SevenNet-l3i5 (machine-learned potential) predicts that Mg3Cd3Cu2O8 in Pmm2 has a volume of 11 Å³ per atom.
PBEsol gives BaMnS3 in P63/mmc (spins alternating (0001) planes) a largest spin moment on one atom of 2.969 μB.
PET-OMat-S (machine-learned potential) gives BaCa7Zn4S12 in Pm a volume of 22 Å³ per atom.
r²SCAN predicts that K4Cd2CS2 in P4/mmm (at 0.5 GPa) has a density of states within about 0.2 eV of the Fermi level of 0.455 states/eV per atom.